{"formula": "dimerized Si(100) (2×1) with a monolayer of H, one on each dimer atom", "case": "N atom (in C5H12CuNO; bonded to 3 C and Cu) of the adsorbed product of the step Si-H* + Cu(dmap)2 → Si-Cu(dmap)* + Hdmap (dmap = 1-dimethylamino-2-propoxo), surface coverage 0.85 nm⁻²", "xc": "r2SCAN+rVV10", "remark": "the product may have lower forms", "smallest bonded N–C distance [Å]": 1.47, "N-C bond length (max) [Å]": 1.48, "bonded N–Cu distance [Å]": 2.06, "height relative to the topmost heavy atom of the surface before adsorption [Å]": 3.0}
{"formula": "pristine palladium (111) substrate", "case": "N atom (in C6H18N3Si; bonded to 2 C and Si, and to Pd of the surface; one of 2 alike) of reacted SiH(NMe2)3 (split into C6H18N3Si (on Pd) and H (on Pd)), surface coverage 0.95 nm⁻²", "xc": "r2SCAN+rVV10", "remark": "other products may be lower", "smallest bonded N–C distance [Å]": 1.47, "N-C bond length (max) [Å]": 1.48, "bonded N–Si distance [Å]": 1.82, "N–Pd bond length to the surface [Å]": 2.20, "height relative to the topmost heavy atom of the surface before adsorption [Å]": 2.3}
{"formula": "amorphous HfO₂ bearing 6.7 OH groups per square nanometer", "case": "N atom (in C6H16HfN2; bonded to 2 C and Hf; one of 2 alike) of the adsorbed product of the step O-H* + O-Hf(NEtMe)3* → (O)2Hf(NEtMe)2* + HNEtMe (earlier: Hf(NEtMe)4 binds at O-H and loses NEtMe as HNEtMe), surface coverage 0.84 nm⁻²", "xc": "r2SCAN+rVV10", "remark": "one small patch, and a learned potential made the glass; the product may have lower forms", "smallest bonded N–C distance [Å]": 1.44, "N-C bond length (max) [Å]": 1.46, "bonded N–Hf distance [Å]": 2.05, "height relative to the topmost heavy atom of the surface before adsorption [Å]": 1.5}